formula	symmetry	system	functional	emission width at 300 K (hole capture at charge 0) [eV]
ordered Mg0.75Cd0.25Te	P-43m	tantalum on the cadmium site, alloy with ordered site occupancies	DD-RSH-CAM	0.28